Simulation summary

Within r²SCAN, triclinic NaYP₂S₆ in P-1 is found to have a second-order elastic constant C24 of -4.6 GPa, a second-order elastic constant C25 of 1.6 GPa, a second-order elastic constant C26 of -2.9 GPa, a second-order elastic constant C34 of -9.3 GPa, a second-order elastic constant C35 of 2.3 GPa and a second-order elastic constant C36 of 2.4 GPa.
DyZnPO in R-3m was studied in r²SCAN, where its second-order elastic constant C11 equals 209 GPa, its second-order elastic constant C12 equals 78.7 GPa, its second-order elastic constant C13 equals 57.7 GPa, its second-order elastic constant C33 equals 199 GPa, its second-order elastic constant C44 equals 56.6 GPa and its second-order elastic constant C14 equals -4.6 GPa.
Within r²SCAN, hexagonal ScMgIn in P6₃/mmc is found to have a second-order elastic constant C11 of 126 GPa, a second-order elastic constant C12 of 46.5 GPa, a second-order elastic constant C13 of 17.3 GPa, a second-order elastic constant C33 of 146 GPa and a second-order elastic constant C44 of 29.7 GPa.
Within r²SCAN, Y2GaAl in P21/m is found to have a second-order elastic constant C44 of 68.3 GPa, a second-order elastic constant C55 of 38.7 GPa, a second-order elastic constant C66 of 47.7 GPa, a second-order elastic constant C15 of -4.3 GPa, a second-order elastic constant C25 of 7.7 GPa and a second-order elastic constant C35 of -8.9 GPa.
Within r2SCAN+U, MgFeInO4 in Imma is found to have a second-order elastic constant C11 of 260 GPa, a second-order elastic constant C12 of 102 GPa, a second-order elastic constant C13 of 124 GPa, a second-order elastic constant C22 of 288 GPa, a second-order elastic constant C23 of 133 GPa and a second-order elastic constant C33 of 252 GPa.
Within r²SCAN, ZrTiSnC in P-3m1 is found to have a second-order elastic constant C11 of 259 GPa, a second-order elastic constant C12 of 67.4 GPa, a second-order elastic constant C13 of 87.1 GPa, a second-order elastic constant C33 of 255 GPa, a second-order elastic constant C44 of 94.7 GPa and a second-order elastic constant C14 of -7.3 GPa.
Ca3Ag3Sb2As in P-62m was studied in r²SCAN, where its second-order elastic constant C11 equals 101 GPa, its second-order elastic constant C12 equals 35.5 GPa, its second-order elastic constant C13 equals 35.9 GPa, its second-order elastic constant C33 equals 102 GPa and its second-order elastic constant C44 equals 36.9 GPa.
orthorhombic SrAg₅Te₄ in Immm was studied in r2SCAN+rVV10, where its second-order elastic constant C44 equals 7.5 GPa, its second-order elastic constant C55 equals 2.4 GPa and its second-order elastic constant C66 equals 12.0 GPa.
Within r2SCAN+rVV10, triclinic C₁₃H₁₁FO₄ in P-1 is found to have a second-order elastic constant C44 of 8.2 GPa, a second-order elastic constant C55 of 7.2 GPa, a second-order elastic constant C66 of 15.1 GPa, a second-order elastic constant C14 of 0.6 GPa, a second-order elastic constant C15 of 0.2 GPa and a second-order elastic constant C16 of -8.7 GPa.
CaCo2Mn4O12 in P1 was studied in r2SCAN+U+rVV10, where its second-order elastic constant C44 equals 20.2 GPa, its second-order elastic constant C55 equals 19.6 GPa, its second-order elastic constant C66 equals 130 GPa, its second-order elastic constant C14 equals 0.6 GPa, its second-order elastic constant C15 equals -3.5 GPa and its second-order elastic constant C16 equals -0.9 GPa.
Within r²SCAN, monoclinic SrPdZrS₃ in P2₁/m is found to have a second-order elastic constant C11 of 81.3 GPa, a second-order elastic constant C12 of 45.5 GPa, a second-order elastic constant C13 of 70.2 GPa, a second-order elastic constant C22 of 150 GPa, a second-order elastic constant C23 of 51.7 GPa and a second-order elastic constant C33 of 79.3 GPa.
Within r²SCAN, Y2Ru2Zn in Immm is found to have a second-order elastic constant C11 of 164 GPa, a second-order elastic constant C12 of 109 GPa, a second-order elastic constant C13 of 63.8 GPa, a second-order elastic constant C22 of 176 GPa, a second-order elastic constant C23 of 86.5 GPa and a second-order elastic constant C33 of 144 GPa.
triclinic MgCrO₄·5H₂O in P-1 was studied in r2SCAN+rVV10, where its second-order elastic constant C24 equals 0.7 GPa, its second-order elastic constant C25 equals -6.5 GPa, its second-order elastic constant C26 equals -4.7 GPa, its second-order elastic constant C34 equals -6.8 GPa, its second-order elastic constant C35 equals -3.7 GPa and its second-order elastic constant C36 equals -1.7 GPa.
Within r2SCAN+rVV10, C2H7O8P2Yb in P-1 is found to have a second-order elastic constant C24 of -4.2 GPa, a second-order elastic constant C25 of -2.8 GPa, a second-order elastic constant C26 of 2.9 GPa, a second-order elastic constant C34 of 8.7 GPa, a second-order elastic constant C35 of -4.5 GPa and a second-order elastic constant C36 of -6.5 GPa.
Within r2SCAN+rVV10, triclinic C₈H₈AgN₃O₃ in P-1 is found to have a second-order elastic constant C24 of -0.8 GPa, a second-order elastic constant C25 of -0.4 GPa, a second-order elastic constant C26 of -4.3 GPa, a second-order elastic constant C34 of 3.4 GPa, a second-order elastic constant C35 of 4.1 GPa and a second-order elastic constant C36 of -1.9 GPa.
hexagonal Ba₃Mn₂HfO₉ in P6₃/mmc was studied in r2SCAN+U, where its second-order elastic constant C11 equals 267 GPa, its second-order elastic constant C12 equals 83.2 GPa, its second-order elastic constant C13 equals 79.5 GPa, its second-order elastic constant C33 equals 301 GPa and its second-order elastic constant C44 equals 78.9 GPa.